Calculated properties

At the PBEsol level, CoAuBi3 (space group P2_1/m) (ε_biax = +2% in the (001) plane) shows a lowest optical phonon at the zone centre (negative if imaginary) of 30.24 cm⁻¹.